Computed values

Compound  Symmetry  System  Method  Remark  Result
rhombohedral ZnIn2P2I2  R3m  using the ZnIn2P2Br2 cell parameters  LDA  -  density of electronic states g(E) within roughly 0.4 eV on either side of the Fermi level 0.277 states/eV per atom
rhombohedral ZrSnPtSe6  R3  -  MS2  doubtful: it includes the strain energy of another functional's geometry  formation energy from the elements -0.67 eV per atom
tetragonal Si5C2Ge3  I-4m2  biaxial ε_∥ = +3%, (001) plane  PBE  -  atomic volume 17.2 Å3/atom
orthorhombic In2GaAlAs4  Pmm2  -  PBEsol  -  theoretical bandgap 0.00 eV
Pb3GeSSe2Te  -  isolated sheet, ε = +1.5% along the shortest lattice translation, zero transverse strain  PBEsol  doubtful  ionization potential 4.73 eV
B2 RhAl  Pm-3m  -  LDA  -  density of electronic states g(E) within roughly 0.2 eV on either side of the Fermi level 0.260 states/eV per atom; mean carrier speed at the Fermi energy 5.840 10⁵ m/s; Voigt–Reuss–Hill shear modulus 103.7 GPa; E_Hill 270.0 GPa; c11 332.8 GPa; c12 173.9 GPa
In4AlSb5  R3m  -  MACE-MPA-0 (machine-learned potential)  without LO-TO splitting  highest Γ-point phonon frequency 284 cm-1
tetragonal HfZr2GeO8  P-4m2  under an applied pressure of 12 GPa  vdW-DF-cx  -  theoretical bandgap 1.26 eV